| Crystal | Case | Method | Remark | Result |
|---|---|---|---|---|
| elementary step CCHCHCHC(C)CHC* + * → CCHC(C)CHCCHC* + H* on Ru(10-11) | - | RPBE//rev-vdW-DF2 | not checked against measurements | energy change of the surface reaction, each species adsorbed on its own -0.38 eV |
| bare Mo(110) | reaction Mo(CO)6 → Mo(CO)5* + CO* at a full inhibitor layer of ethanethiol (bound by EtSH → C2H5S* + ½ H2; 5.9 per nm²), less one molecule per cell,, 1.54 nm² cell | r2SCAN+rVV10 | not checked against measurements; the inhibitors move aside, over an unknown barrier | ΔE_rxn (separated reactants → adsorbed products) -1.63 eV |
| BN(C(CH3)(NCH3))(CH3)* → Me-amd* + B* on Ir(111) | Me-amd: N,N'-dimethylacetamidinate | rev-vdW-DF2 | not checked against measurements | energy change of the surface reaction, each species adsorbed on its own 0.85 eV |
| amorphous SiO2 with 4.1 OH/nm² | reaction O-[C6H15Si]* + HfCp(NMe2)3 → O-Hf(C5H5)(NMe2)2* + [C6H15Si]NMe2 (HfCp(NMe2)3 = (cyclopentadienyl)tris(dimethylamido)hafnium) at a full inhibitor layer of butyl(dimethylamino)dimethylsilane (bound by SiMe2(nBu)(NMe2) + H* → SiC6H15* + C2H7N; 2.1 per nm²), 1.45 nm² supercell | optB88-vdW//r2SCAN+rVV10 | not checked against measurements; one patch of a glass that a learned potential made; the separated products may be too high; the slab has a lower form | ΔE, separated reactants → separated products 0.06 eV |